trigonal Ge2Ga2O5 [#164]; HSE06@PBE; calculated direct band gap 1.871 eV